Crystal	Symmetry	Functional	Result
triclinic CaSi2B2O8	P-1	DFT (r2SCAN)	mean on-site interatomic force constant (IFC) for Ca 103 N/m; mean on-site interatomic force constant (IFC) for Si 539 N/m; mean on-site interatomic force constant (IFC) for B 482 N/m; mean on-site interatomic force constant (IFC) for O 378 N/m
orthorhombic In3O2F5	Pnma	DFT (r2SCAN)	mean on-site interatomic force constant (IFC) for In 260 N/m; mean on-site interatomic force constant (IFC) for O 216 N/m; mean on-site interatomic force constant (IFC) for F 113 N/m
monoclinic calcium orthosilicate	P21/c	DFT (r2SCAN)	mean on-site interatomic force constant (IFC) for Ca 138 N/m; mean on-site interatomic force constant (IFC) for Si 757 N/m; mean on-site interatomic force constant (IFC) for O 264 N/m
SrScO(BO3)	Pnma	DFT (r2SCAN)	mean on-site interatomic force constant (IFC) for Sr 144 N/m; mean on-site interatomic force constant (IFC) for Sc 234 N/m; mean on-site interatomic force constant (IFC) for B 607 N/m; mean on-site interatomic force constant (IFC) for O 272 N/m
tetragonal diindium trisulfide	I41/amd	DFT (r2SCAN)	mean on-site interatomic force constant (IFC) for In 128 N/m; mean on-site interatomic force constant (IFC) for S 119 N/m
NaBa4CuO4(CO3)2	I-42m	DFT (r2SCAN)	mean on-site interatomic force constant (IFC) for Na 88 N/m; mean on-site interatomic force constant (IFC) for Ba 101 N/m; mean on-site interatomic force constant (IFC) for Cu 420 N/m; mean on-site interatomic force constant (IFC) for C 870 N/m; mean on-site interatomic force constant (IFC) for O 281 N/m
cubic Mg6GaO8	Fm-3m	DFT (r2SCAN)	mean on-site interatomic force constant (IFC) for Mg 162 N/m; mean on-site interatomic force constant (IFC) for Ga 219 N/m; mean on-site interatomic force constant (IFC) for O 184 N/m
rhombohedral SrCaF4	R-3m	DFT (r2SCAN)	mean on-site interatomic force constant (IFC) for Sr 153 N/m; mean on-site interatomic force constant (IFC) for Ca 121 N/m; mean on-site interatomic force constant (IFC) for F 82 N/m
orthorhombic Ba2GaSbS5	Pnma	r²SCAN+rVV10	mean on-site interatomic force constant (IFC) for Ba 62 N/m; mean on-site interatomic force constant (IFC) for Ga 203 N/m; mean on-site interatomic force constant (IFC) for Sb 148 N/m; mean on-site interatomic force constant (IFC) for S 105 N/m
rhombohedral CaAl2As2O7	R32	DFT (r2SCAN)	mean on-site interatomic force constant (IFC) for Ca 92 N/m; mean on-site interatomic force constant (IFC) for Al 468 N/m; mean on-site interatomic force constant (IFC) for As 417 N/m; mean on-site interatomic force constant (IFC) for O 264 N/m
orthorhombic La2HfO5	Pnma	DFT (r2SCAN)	mean on-site interatomic force constant (IFC) for La 188 N/m; mean on-site interatomic force constant (IFC) for Hf 497 N/m; mean on-site interatomic force constant (IFC) for O 168 N/m
CuTiF6	P-1	DFT (r2SCAN)	mean on-site interatomic force constant (IFC) for Cu 220 N/m; mean on-site interatomic force constant (IFC) for Ti 471 N/m; mean on-site interatomic force constant (IFC) for F 133 N/m
Sr2ZnCoO2Se2	P3m1	DFT (r2SCAN)	mean on-site interatomic force constant (IFC) for Sr 109 N/m; mean on-site interatomic force constant (IFC) for Zn 127 N/m; mean on-site interatomic force constant (IFC) for Co 158 N/m; mean on-site interatomic force constant (IFC) for O 152 N/m; mean on-site interatomic force constant (IFC) for Se 109 N/m
orthorhombic Sr2Si2O5(OH)2·H2O	Fdd2	DFT (r2SCAN)	mean on-site interatomic force constant (IFC) for Sr 124 N/m; mean on-site interatomic force constant (IFC) for H 209 N/m; mean on-site interatomic force constant (IFC) for Si 753 N/m; mean on-site interatomic force constant (IFC) for O 346 N/m
hexagonal Li2TaNbO4	P-6m2	DFT (r2SCAN)	mean on-site interatomic force constant (IFC) for Li 49 N/m; mean on-site interatomic force constant (IFC) for Ta 571 N/m; mean on-site interatomic force constant (IFC) for Nb 554 N/m; mean on-site interatomic force constant (IFC) for O 219 N/m
rhombohedral AgBS2	R3c	DFT (r2SCAN)	mean on-site interatomic force constant (IFC) for Ag 46 N/m; mean on-site interatomic force constant (IFC) for B 322 N/m; mean on-site interatomic force constant (IFC) for S 215 N/m
orthorhombic Nd2SiO4Se	Pbcm	DFT (r2SCAN)	mean on-site interatomic force constant (IFC) for Nd 185 N/m; mean on-site interatomic force constant (IFC) for Si 717 N/m; mean on-site interatomic force constant (IFC) for O 272 N/m; mean on-site interatomic force constant (IFC) for Se 86 N/m
orthorhombic bromine(I) chloride	Cmcm	r²SCAN+rVV10	mean on-site interatomic force constant (IFC) for Br 69 N/m; mean on-site interatomic force constant (IFC) for Cl 76 N/m
CaFe2O4-type BaDy2O4	-	DFT (r2SCAN)	mean on-site interatomic force constant (IFC) for Ba 121 N/m; mean on-site interatomic force constant (IFC) for Dy 230 N/m; mean on-site interatomic force constant (IFC) for O 136 N/m
GdCoGa2	Cmmm	DFT (r2SCAN)	mean on-site interatomic force constant (IFC) for Gd 80 N/m; mean on-site interatomic force constant (IFC) for Co 132 N/m; mean on-site interatomic force constant (IFC) for Ga 120 N/m
monoclinic CaNiP4O12	C2/c	r²SCAN+U	mean on-site interatomic force constant (IFC) for Ca 151 N/m; mean on-site interatomic force constant (IFC) for Ni 184 N/m; mean on-site interatomic force constant (IFC) for P 1039 N/m; mean on-site interatomic force constant (IFC) for O 395 N/m
tetragonal Cs3SiF7	P4/mbm	DFT (r2SCAN)	mean on-site interatomic force constant (IFC) for Cs 36 N/m; mean on-site interatomic force constant (IFC) for Si 622 N/m; mean on-site interatomic force constant (IFC) for F 148 N/m
hexagonal Gd2O3	P-3m1	DFT (r2SCAN)	mean on-site interatomic force constant (IFC) for Gd 234 N/m; mean on-site interatomic force constant (IFC) for O 153 N/m
D022 VPd3	I4/mmm	DFT (r2SCAN)	mean on-site interatomic force constant (IFC) for V 96 N/m; mean on-site interatomic force constant (IFC) for Pd 150 N/m